First-principles data

| crystal | case | method | HOMO energy [eV] | LUMO energy (may be a diffuse state) [eV] | continuum solvation energy [kJ/mol] | dipole moment (about the center of mass) [D] |
|---|---|---|---|---|---|---|
| [Pt(C<sub>2</sub>H<sub>8</sub>N<sub>2</sub>)<sub>2</sub>]²⁺(aq) | square planar, singlet, ligand bound by 4 amine N; ligand, in any protonation state: ethylenediamine | ωB97M-V/SMD//B3LYP-D4 with no outer waters | -9.624 | 0.651 | -787.6 | 0.00 |